Calculated properties

The reaction O-Zr(C5H5)(NMe2)2* + H2O → O-Zr(C5H5)(NMe2)(OH)* + HNMe2 (co-reactant's ligand exchange; following O-H* + ZrCp(NMe2)3 → O-Zr(C5H5)(NMe2)2* + HNMe2; the grafted Zr is bonded to two O and one OH of the surface) on monoclinic HfO$_2$(001) bearing 7.6 bridging OH per nm² (hydroxylated) (periodic cell with a 1.06 nm² cross section) was studied in r²SCAN+rVV10, where its net charge on the reacting Zr atom from Hirshfeld population analysis of the transition state equals 0.96 e, its net charge on the reacting N atom from Hirshfeld population analysis of the transition state equals -0.24 e, its net charge on the reacting O atom from Hirshfeld population analysis of the transition state equals -0.22 e, its net charge on the reacting H atom from Hirshfeld population analysis of the transition state equals 0.11 e and its post-reaction HOMO level of the slab relative to E$_{vac}$ (any gaseous by-product removed) equals -5.86 eV.